First-principles data

| crystal | space group | case | method | lattice thermal conductivity along [001] at 300 K obtained by solving the BTE with r2SCAN force constants [W/m-K] |
|---|---|---|---|---|
| orthorhombic HfSnO4 | Cmmm, No. 65 | temperature: 300 | r2SCAN | 46.48 |